First-principles data

[r²SCAN+rVV10] bare Mo(110), (diisopropylamino)silane adsorbed, 1.12 nm² cell: shortest silicon–molybdenum distance, from the molecule to the surface = 2.51 angstrom, shortest hydrogen–molybdenum distance, from the molecule to the surface = 1.79 angstrom, max. Δd/d_0 of the molecule's Si-H bonds on adsorption = 17 %, net QTAIM (Bader) charge of the adsorbed species = -0.64 e